Simulation summary

compound, space group, measured, method, shear elastic modulus [GPa], Young's modulus E [GPa], Poisson's ratio σ, mass per unit volume [g/cc], modulus of hydrostatic compression [GPa], universal elastic anisotropy index
Li3SmSb2, P-3m1, -, r2SCAN meta-GGA, 35.9, 85.3, 0.19, 5.24, 45.8, 0.92
La₂Pd₆B, No. 166, -, r2SCAN meta-GGA, 29.8, 82.8, 0.39, 9.79, 124, 0.68
α-BaV₂(P₂O₇)₂, -, -, r2SCAN+U, 46.7, 111, 0.19, 3.68, 56.7, 0.87
La₃YPt₈, No. 160, -, r2SCAN meta-GGA, 68.7, 181, 0.31, 14.6, 162, 0.21
Li3NbO4, C2/m, -, r2SCAN meta-GGA, 42.8, 112, 0.31, 3.97, 93.5, 28
Mg₃Ni₇As₄, No. 12, -, r2SCAN meta-GGA, 43.2, 117, 0.35, 6.77, 131, 0.17
Nb₂Ni₃Se₈, No. 55, -, r2SCAN meta-GGA, 24.7, 58.7, 0.19, 5.88, 27.0, 1.5
PbTe, P63/mmc, "PbTe (Fm-3m): shear modulus = 22.6 GPa, Young's modulus = 58 GPa, Poisson's ratio = 0.26; PbTe (NaCl type, Fm-3m): bulk modulus = 41.1 GPa (single crystal, 298 K, ultrasonic); PbTe (altaite, Fm-3m): density = 8.2 g/cm³", r2SCAN+rVV10, 22.1, 56.8, 0.28, 8.01, 42.8, 1.3
CsTbS2, P63/mmc, -, r2SCAN+rVV10, 28.3, 70.8, 0.25, 5.14, 47.6, 0.02
Sr₈V₆O₁₉, No. 5, -, r2SCAN+U, 80.4, 203, 0.26, 5.15, 141, 0.07
Ti₃WRh₂, No. 123, -, r2SCAN meta-GGA, 69.9, 188, 0.35, 9.77, 204, 0.41
sodium nickel carbonophosphate, No. 11, -, r2SCAN+U, 25.7, 69.2, 0.35, 3.18, 72.5, 4.9
LaMg₂PtAu, No. 107, -, r2SCAN meta-GGA, 22.8, 62.5, 0.37, 8.75, 80.3, 0.16
Ba2CrO4, P21/c, -, r2SCAN+U, 29.4, 76.7, 0.31, 5.44, 61.9, 1.2
Ca₅Bi₃F, No. 140, -, r2SCAN+rVV10, 26.7, 65.7, 0.23, 5.45, 40.6, 0.19
Ca₅Te₄Se, No. 71, -, r2SCAN+rVV10, 28.9, 70.9, 0.23, 4.27, 43.4, 0.52
C₃H₁₄FInN₂O₆P₂, No. 2, -, r2SCAN+rVV10, 12.3, 32.6, 0.32, 2.40, 27.7, 2.8
BaTa₅O₈, No. 83, -, r2SCAN meta-GGA, 97.9, 252, 0.29, 10.8, 196, 1.1
marcasite-type ruthenium diphosphide, -, "density = 6.26 g/cm³ (loellingite, 298 K)", r2SCAN meta-GGA, 153, 365, 0.20, 6.19, 197, 0.46
Ir₂SnSi, No. 59, -, r2SCAN meta-GGA, 82.1, 216, 0.32, 13.1, 193, 0.66
Ta₃W₂Mo₃, No. 71, -, r2SCAN meta-GGA, 113, 296, 0.31, 15.1, 260, 0.24
Ti₃SnO₈, No. 71, -, r2SCAN meta-GGA, 110, 285, 0.29, 4.98, 224, 1.7
Y₅Cu₄Au, No. 123, -, r2SCAN meta-GGA, 36.9, 95.6, 0.30, 6.99, 78.0, 0.01
Y₃Au₄Al₇, No. 12, -, r2SCAN meta-GGA, 61.8, 155, 0.26, 7.75, 107, 0.16